Formula & Case & Method & Remark & Quadrupole coupling C_Q of ¹⁷O [MHz] & Field-gradient asymmetry η \\
\hline
low-density amorphous structure of InGaZnO$_{4}$ at 5.24 grams per cubic centimetre & O atom (neighbours Ga at 1.84 Å (which has 4 O), Ga at 1.84 Å (4 O), In at 2.50 Å (5 O); 2.35 Å from the defect) at interstitial H (charge -1; as H on metal; nearest metals In at 1.8 Å, In at 1.9 Å, Zn at 2.6 Å, Ga at 2.8 Å and In at 3.4 Å) & LAK on r2SCAN geometries & such values missed their lab check; a learned potential made the glass; usually not the lowest form at this charge; includes a lasting rearrangement of the glass & 5.39 & 0.37 \\